Formula	Space group	Case	Method	Remark	Substitution energy E<sub>sub</sub> [eV]
rhombohedral Sc<sub>2</sub>BiS	R-3m	Cl substituting for S, 1 of 7 replaced	r²SCAN+rVV10	-	1.37
orthorhombic In<sub>2</sub>GaP<sub>3</sub>	Pmn2<sub>1</sub>	Zn substituting for Ga, 1 of 4 replaced	DFT (PBEsol)	-	0.86
tetragonal Mg<sub>2</sub>TiIr<sub>5</sub>B<sub>2</sub>	P4/mbm	Zr substituting for Ti, 1 of 4 replaced	BEEF-vdW	doubtful: it includes the strain energy of another functional's geometry	0.73
rhombohedral Al<sub>6</sub>C<sub>3</sub>N<sub>2</sub>	R-3m	Ir substituting for Al (next to 1 N), 1 of 24 replaced	MACE-MPA-0+D3(BJ) (machine-learned potential)	-	2.71
monoclinic silica	Cc	Ga substituting for Si (site 2 of 2), 1 of 16 replaced	HSE06 hybrid DFT	doubtful: it includes the strain energy of another functional's geometry	6.68
cubic yttria	-	vanadium substituting for Y (site 1 of 2), 1 of 16 replaced	r2SCAN meta-GGA	doubtful	3.93
tetragonal Ta<sub>4</sub>FeCu	P4/mcc	Cr substituting for Fe, 1 of 4 replaced	DFT (PBEsol)	-	1.01
ZrNiInSe3	Cmcm	Mn substituting for Ni, 1 in 6	DFT (PBEsol)	-	0.15
GaAl3N4	P-4m2	Hg substituting for Al (site 2 of 2), 1 in 24	PET-OMat-S+D3(BJ) (machine-learned potential)	-	6.44
hexagonal MgCo<sub>6</sub>P<sub>4</sub>	P-6m2	C substituting for P (9-fold site), 1 of 12 replaced	HSE06 hybrid DFT	-	3.52
cubic Ba<sub>2</sub>ScZrO<sub>6</sub>	Fm-3m	S substituting for O, 1 of 18 replaced	SevenNet-0 (machine-learned potential)	-	2.54
monoclinic ordered CuAlS<sub>0.5</sub>Te<sub>1.5</sub>	C2	Sb substituting for S, 1 of 4 replaced	DFT-LDA	doubtful: it includes the strain energy of another functional's geometry	2.30
orthorhombic Si<sub>4</sub>C<sub>3</sub>Ge	Amm2	Sb substituting for Ge, 1 of 4 replaced	PBEsol+D3	doubtful: it includes the strain energy of another functional's geometry	1.59
monoclinic Zr<sub>2</sub>TiGa<sub>2</sub>	C2/m	Sc substituting for Ti, 1 of 7 replaced	DFT (PBEsol)	-	0.07
orthorhombic Pd<sub>7</sub>SnP<sub>2</sub>	Fmmm	Au substituting for Pd (12-fold site), 1 of 21 replaced	r2SCAN meta-GGA	-	0.89
HfSe3	P21/m	Rh substituting for Se (site 1 of 3), 1 in 24	rev-vdW-DF2	doubtful: it includes the strain energy of another functional's geometry	1.65